Computed values

Q: What does GW (G0W0 from HSE06) give for Ag1 Cr1 Li1 O4 [No. 82]?
A: The theoretical E_gap is 4.6 eV.

Task: estimate the evGW@r2SCAN result for Cd1 Hg1 Te4 Zn2 [No. 6].
Answer: theoretical E_gap 1.6 eV

Task: estimate the PBEsol result for MgPb3SnTe5 [R3m].
Answer: theoretical E_gap 0.4 eV

Q: What does BEEF-vdW give for YFeO3 [Imma]?
A: The theoretical E_gap is 0.0 eV.
As measured, YFeO3 (Pnma) has a band gap of 2.6 eV (n-type electrode).